Calculated properties

In-Ga-Zn oxide (amorphous, 1:2:1 metal atomic ratio), O atom (bonded to 3 In and 1 Ga at 1.89 to 2.47 Å), quenched sample no. 4, free of defects by r²SCAN (remark: such values missed their lab check; a learned potential made the glass; the sign means little, as η is near 1) -> oxygen-17 quadrupolar coupling C_Q 2.93 MHz, EFG asymmetry parameter η 0.98
amorphous InGaZnO₄ with a low mass density of 4.75 g cm⁻³, O atom (bonded to 1 In, 1 Ga and 2 Zn; 3.24 Å from the defect) at an O vacancy (charge 0; the missing O was bonded to 1 Ga and 2 Zn; nearest metals Ga at 1.5 Å, Zn at 1.7 Å, Zn at 2.8 Å, In at 3.1 Å and Ga at 3.6 Å) by HSE06 on r²SCAN geometries (remark: such values missed their lab check; a learned potential made the glass; the sign means little, as η is near 1) -> oxygen-17 quadrupolar coupling C_Q -1.62 MHz
Ga₂O₃ with an amorphous structure, O atom (bonded to 3 Ga; 3.37 Å from the defect) at an O vacancy (charge +2; the missing O was bonded to 3 Ga; nearest metals Ga at 2.6 Å, Ga at 2.8 Å, Ga at 2.8 Å, Ga at 3.0 Å and Ga at 3.2 Å) by HSE06 on r²SCAN geometries (remark: such values missed their lab check; a learned potential made the glass) -> oxygen-17 quadrupolar coupling C_Q 3.46 MHz
In-Ga-Zn oxide (amorphous, 3:2:1 metal atomic ratio), O atom (bonded to 2 In and 1 Ga; 3.19 Å from the defect) at interstitial H (charge -1; as a hydroxyl; nearest metals Zn at 2.3 Å, In at 2.5 Å, Ga at 2.6 Å, In at 2.8 Å and In at 3.4 Å) by r²SCAN (remark: such values missed their lab check; a learned potential made the glass; it may ionize in a larger cell; metals trap two of the electrons, and in HSE06 such forms are almost never as stable as charge +1) -> oxygen-17 quadrupolar coupling C_Q 5.59 MHz, EFG asymmetry parameter η 0.45
amorphous In2O3, O atom (bonded to 4 In; 2.96 Å from the defect) at interstitial H (charge -1; as H on metal; nearest metals In at 1.7 Å, In at 2.0 Å, In at 3.0 Å, In at 3.1 Å and In at 3.1 Å) by r²SCAN (remark: such values missed their lab check; a learned potential made the glass; usually not the lowest form at this charge; includes a lasting rearrangement of the glass) -> oxygen-17 quadrupolar coupling C_Q -2.12 MHz, EFG asymmetry parameter η 0.66
amorphous Ga-Zn oxide (Ga:Zn = 1:1), O atom (bonded to 2 Ga and 2 Zn at 1.85 to 2.09 Å), defect-free, quenched sample 1 by r²SCAN with semicore states (remark: such values missed their lab check; a learned potential made the glass) -> oxygen-17 quadrupolar coupling C_Q 3.20 MHz
In-Ga-Zn oxide (amorphous, 3:1:2 metal atomic ratio), O atom (bonded to 2 In and 2 Zn; 2.68 Å from the defect) at interstitial H (charge +1; as a hydroxyl; nearest metals Zn at 2.3 Å, Zn at 2.3 Å, Zn at 2.5 Å, In at 2.6 Å and In at 2.7 Å) by LAK on r²SCAN geometries (remark: such values missed their lab check; a learned potential made the glass; the sign means little, as η is near 1) -> oxygen-17 quadrupolar coupling C_Q -1.79 MHz
In-Ga-Zn oxide (amorphous, 1:3:2 metal atomic ratio), O atom (bonded to 1 In, 1 Ga and 1 Zn at 1.82 to 2.17 Å), quenched sample no. 1, free of defects by r²SCAN with semicore states (remark: such values missed their lab check; a learned potential made the glass) -> oxygen-17 quadrupolar coupling C_Q 5.34 MHz
amorphous GaZnO_x (Ga/Zn = 2/1), O atom (bonded to 2 Ga and 1 Zn; 3.80 Å from the defect) at an O vacancy (charge +2; the missing O was bonded to 3 Ga; nearest metals Ga at 2.2 Å, Ga at 2.2 Å, Ga at 2.8 Å, Ga at 3.3 Å and Zn at 3.4 Å) by r²SCAN (remark: such values missed their lab check; a learned potential made the glass; includes a lasting rearrangement of the glass; the sign means little, as η is near 1) -> oxygen-17 quadrupolar coupling C_Q 4.44 MHz, EFG asymmetry parameter η 0.99
In-Ga-Zn oxide (amorphous, 3:1:1 metal atomic ratio), O atom (bonded to 1 In and 3 Zn; 2.71 Å from the defect) at interstitial H (charge +1; as a hydroxyl; nearest metals Zn at 2.5 Å, In at 2.7 Å, Zn at 2.7 Å, In at 2.8 Å and Zn at 2.8 Å) by r²SCAN (remark: such values missed their lab check; a learned potential made the glass) -> oxygen-17 quadrupolar coupling C_Q 2.06 MHz, EFG asymmetry parameter η 0.32
In-Ga-Zn oxide (amorphous, 1:3:6 metal atomic ratio), O atom (bonded to 1 Ga and 3 Zn; 3.67 Å from the defect) at an O vacancy (charge 0; the missing O was bonded to 1 Ga and 3 Zn; nearest metals Zn at 2.1 Å, Zn at 2.1 Å, Zn at 2.5 Å, Ga at 2.6 Å and Ga at 3.1 Å) by HSE06 on r²SCAN geometries (remark: such values missed their lab check; a learned potential made the glass) -> oxygen-17 quadrupolar coupling C_Q 2.94 MHz
amorphous GaZnO_x (Ga/Zn = 1/5), O atom (bonded to 1 Ga and 2 Zn at 1.83 to 2.00 Å), quenched sample no. 2, free of defects by r²SCAN with semicore states (remark: such values missed their lab check; a learned potential made the glass) -> oxygen-17 quadrupolar coupling C_Q 4.92 MHz
amorphous Ga-Zn oxide (Ga:Zn = 5:1), O atom (bonded to 1 Ga and 2 Zn; 3.15 Å from the defect) at an O vacancy holding two H (charge 0; as two H on metals; the missing O was bonded to 3 Ga; nearest metals Ga at 1.6 Å, Ga at 2.0 Å, Ga at 2.1 Å, Ga at 3.5 Å and Ga at 3.5 Å) by r²SCAN (remark: such values missed their lab check; a learned potential made the glass) -> oxygen-17 quadrupolar coupling C_Q 5.15 MHz, EFG asymmetry parameter η 0.67
In-Ga-Zn oxide (amorphous, 10:1:1 metal atomic ratio), O atom (bonded to 3 In and 1 Zn; 1.89 Å from the defect) at interstitial H (charge -1; as a hydroxyl; nearest metals Zn at 2.3 Å, Ga at 2.4 Å, In at 2.6 Å, In at 2.6 Å and In at 2.9 Å) by LAK on r²SCAN geometries (remark: such values missed their lab check; a learned potential made the glass; it may ionize in a larger cell; metals trap two of the electrons, and in HSE06 such forms are almost never as stable as charge +1; includes a lasting rearrangement of the glass) -> oxygen-17 quadrupolar coupling C_Q 1.46 MHz
In-Ga-Zn oxide (amorphous, 4:2:3 metal atomic ratio), O atom (bonded to 1 In and 2 Ga at 1.82 to 2.20 Å), quenched sample no. 3, free of defects by HSE06 on r²SCAN geometries (remark: such values missed their lab check; a learned potential made the glass) -> oxygen-17 quadrupolar coupling C_Q 5.32 MHz
In-Ga-Zn oxide (amorphous, 4:1:1 metal atomic ratio), O atom (bonded to 1 In and 2 Ga at 1.88 to 2.30 Å), quenched sample no. 1, free of defects by LAK on r²SCAN geometries (remark: such values missed their lab check; a learned potential made the glass) -> oxygen-17 quadrupolar coupling C_Q 3.71 MHz